Calculated properties

Q: What does HSE06 give for the complex formed by Ca-site Y and Ca-site Y in alpha-CaF<sub>2</sub>?
A: The metastable transition level above valence band (+2/+1) is 8.22 eV and the metastable transition level below conduction band (+2/+1) is 1.23 eV.

Task: estimate the r²SCAN result for the (100) facet of CaGeO<sub>3</sub> perovskite (Pnma) (2 O termination above Ca).
Answer: outer atoms move out from slab middle (O) -0.10 Å

Task: estimate the r2SCAN+rVV10 result for the neutral Sb vacancy in La<sub>2</sub>Sb (I4/mmm) (Sb-rich).
Answer: defect formation energy 4.7 eV

Task: estimate the r2SCAN with HSE06 band edges result for an interstitial H atom in La<sub>2</sub>Ag<sub>2</sub>O<sub>2</sub>TeSe (P4mm) (in the growth that favours it most) (remark: further charges may be stable).
Answer: formation energy with Fermi level at valence band top (charge +1) 0.80 eV and formation energy with Fermi level at valence band top (charge -1) 2.95 eV